{"formula": "cadmium mercury zinc selenide (Cd3HgZn2Se6)", "sg": "Cm", "xc": "Stillinger-Weber (force field)", "bulk modulus B0 [GPa]": 58}
{"formula": "Ge3Sn3C2", "sg": "Cm", "xc": "DFT-PBEsol", "bulk modulus B0 [GPa]": 81}
{"formula": "Al2HfZn3 intermetallic", "sg": "P4/mmm", "xc": "PET-MAD-S 1.6 (machine-learned potential)", "bulk modulus B0 [GPa]": 101}
{"formula": "calcium strontium oxide (Ca2SrO3)", "sg": "P-3m1", "xc": "DFT-r2SCAN", "bulk modulus B0 [GPa]": 108}
{"formula": "C2 Mo1 N2 Nb3", "sg": "P4/mmm", "xc": "DFT-PBEsol", "bulk modulus B0 [GPa]": 336}
{"formula": "copper zinc hafnium sulfide (Cu2ZnHfS4)", "sg": "I-42m", "xc": "SevenNet-0 (machine-learned potential)", "bulk modulus B0 [GPa]": 69}
{"formula": "Hg4 S3 Se1", "sg": "I4/mmm", "xc": "DFT-PBEsol", "bulk modulus B0 [GPa]": 79}
{"formula": "Zr2SnN", "sg": "R-3m", "xc": "DFT-HSE06", "bulk modulus B0 [GPa]": 149}